Compound  Space group  Case  measured  Theory  Result
orthorhombic TlPSeS2  Immm, orthorhombic  -  -  r²SCAN+rVV10  density ρ 4.99 g/cc; energy relative to competing phases 7 meV/atom; E_coh per atom 3.31 eV per atom
rhombohedral SnGeO3  R-3, rhombohedral  -  -  r2SCAN  density ρ 4.94 g/cc; E_coh per atom 4.63 eV per atom
monoclinic BaSrPt2O6  P21/m, monoclinic  -  -  r2SCAN  density ρ 8.02 g/cc; energy relative to competing phases 8 meV/atom; E_coh per atom 4.95 eV per atom
tetragonal Hf2TaBi  P4/nmm, tetragonal  -  -  r2SCAN  density ρ 13.07 g/cc; energy relative to competing phases 137 meV/atom; E_coh per atom 5.77 eV per atom; total DOS at the Fermi energy 0.76 per eV per atom
rhombohedral AcWN3  R3m, rhombohedral  -  -  r2SCAN  density ρ 11.06 g/cc; energy relative to competing phases -80 meV/atom; E_coh per atom 6.37 eV per atom
Ti6Re2Os3Hg5  Pmmm  -  -  r²SCAN+rVV10  density ρ 13.07 g/cc; energy relative to competing phases 51 meV/atom; E_coh per atom 5.08 eV per atom; total DOS at the Fermi energy 0.55 per eV per atom
tetragonal LiHfCu2  I-42m, tetragonal  -  -  PBEsol  density ρ 8.75 g/cc; energy relative to competing phases 104 meV/atom; total DOS at the Fermi energy 0.52 per eV per atom
tetragonal Zn2NiAl4Ge4S12  I-42m, tetragonal  -  -  r²SCAN+rVV10  density ρ 3.09 g/cc; E_coh per atom 3.99 eV per atom
Mo3Co3N  Fd-3m  -  -  r2SCAN  density ρ 9.52 g/cc; E_coh per atom 5.27 eV per atom; total DOS at the Fermi energy 0.644 per eV per atom
tetragonal SrIr2As2  I4/mmm, tetragonal  -  -  r2SCAN  density ρ 10.25 g/cc; energy relative to competing phases 28 meV/atom; E_coh per atom 5.04 eV per atom; total DOS at the Fermi energy 0.41 per eV per atom
rhombohedral InGaS2  R3m, rhombohedral  -  -  r²SCAN+rVV10  density ρ 4.33 g/cc; energy relative to competing phases 44 meV/atom; E_coh per atom 3.65 eV per atom
tetragonal SiTe2 (silicon ditelluride)  I41/a, tetragonal  -  SiTe2 (CdI2 type, P-3m1): density = 4.39 g/cm³ (pycnometry)  r²SCAN+rVV10  density ρ 3.91 g/cc; energy relative to competing phases 65 meV/atom; E_coh per atom 3.29 eV per atom
orthorhombic Bi2O3 (bismuth oxide)  Pnma, orthorhombic  -  Bi2O3 (bismite, P21/c): density = 9200 kg/m³ (298 K)  r²SCAN+D4  density ρ 8.73 g/cc
orthorhombic TiRu2OsAl2  Pmma, orthorhombic  -  -  r2SCAN  density ρ 9.95 g/cc; energy relative to competing phases 9 meV/atom; E_coh per atom 6.17 eV per atom; total DOS at the Fermi energy 0.69 per eV per atom
Ca2CuNbO6  P21/c  -  -  r2SCAN  density ρ 4.84 g/cc; E_coh per atom 5.72 eV per atom
MgGa2S4  Pnma  -  -  r²SCAN+rVV10  density ρ 3.56 g/cc; energy relative to competing phases 41 meV/atom; E_coh per atom 3.92 eV per atom
cubic Ag3Ga3Te2O12  Ia-3d, cubic  -  -  r2SCAN  density ρ 6.59 g/cc; energy relative to competing phases 63 meV/atom; E_coh per atom 4.01 eV per atom
triclinic Mn7VSi16O40  P1, triclinic  -  -  r²SCAN+U  density ρ 4.09 g/cc
Ag2ZnSiSe4  I-4  -  -  r²SCAN+rVV10  density ρ 5.47 g/cc; energy relative to competing phases 11 meV/atom; E_coh per atom 3.40 eV per atom
α-hafnium nitride bromide  -  -  -  r2SCAN  density ρ 6.87 g/cc; energy relative to competing phases -151 meV/atom; E_coh per atom 6.07 eV per atom
rhombohedral Fe3O4 (iron(II,III) oxide)  R-3m, rhombohedral  -  Fe3O4 (Fd-3m): density = 5.2 g/cm³ (293 K)  r²SCAN+U+rVV10  density ρ 4.90 g/cc; energy relative to competing phases 103 meV/atom
monoclinic BPH  Cm, monoclinic  -  -  r2SCAN  density ρ 2.09 g/cc; energy relative to competing phases 49 meV/atom; E_coh per atom 4.26 eV per atom
orthorhombic La3Ni  Cmcm, orthorhombic  nonmagnetic calculation  -  r2SCAN  density ρ 6.52 g/cc; E_coh per atom 4.25 eV per atom; total DOS at the Fermi energy 1.381 per eV per atom
orthorhombic V2Mo3O12  Pca21, orthorhombic  -  -  r²SCAN+U  density ρ 3.46 g/cc; energy relative to competing phases 33 meV/atom
trigonal ZrTe2 (zirconium ditelluride)  P-3c1, trigonal  -  ZrTe2 (P-3m1): density = 6.38 g/cm³  r²SCAN+D4  density ρ 5.74 g/cc; energy relative to competing phases 20 meV/atom; total DOS at the Fermi energy 0.18 per eV per atom
orthorhombic Ti2SiB2  Cmmm, orthorhombic  -  -  r2SCAN  density ρ 4.22 g/cc; E_coh per atom 6.11 eV per atom; total DOS at the Fermi energy 0.234 per eV per atom
Th2CSb  R-3m  -  -  r2SCAN  density ρ 9.85 g/cc; energy relative to competing phases 75 meV/atom; E_coh per atom 6.23 eV per atom; total DOS at the Fermi energy 0.61 per eV per atom
triclinic La5Al3Ti3O18  P-1, triclinic  -  -  HSE06  density ρ 5.97 g/cc; energy relative to competing phases 21 meV/atom
monoclinic Cd2Zn2PSe2I  Pc, monoclinic  -  -  r²SCAN+rVV10  density ρ 5.23 g/cc; energy relative to competing phases 23 meV/atom; E_coh per atom 2.63 eV per atom
hexagonal YNi3B2  P6/mmm, hexagonal  -  -  r2SCAN  density ρ 7.19 g/cc; energy relative to competing phases 73 meV/atom; E_coh per atom 5.53 eV per atom; total DOS at the Fermi energy 0.62 per eV per atom
rhombohedral Pd2PtCu4  R-3m, rhombohedral  -  -  r2SCAN  density ρ 11.89 g/cc; energy relative to competing phases 70 meV/atom; E_coh per atom 4.28 eV per atom; total DOS at the Fermi energy 0.45 per eV per atom
tetragonal ScTiC2  I41/amd, tetragonal  -  -  r2SCAN  density ρ 4.28 g/cc; energy relative to competing phases 185 meV/atom; E_coh per atom 6.58 eV per atom; total DOS at the Fermi energy 0.44 per eV per atom